With DFT-LDA, we obtain for CdHgSe2 (space group Cm) (remark: doubtful: it includes the strain energy of another functional's geometry) an enthalpy of mixing ΔH_mix from the P63mc end members CdSe and HgSe of 2.930 meV per atom.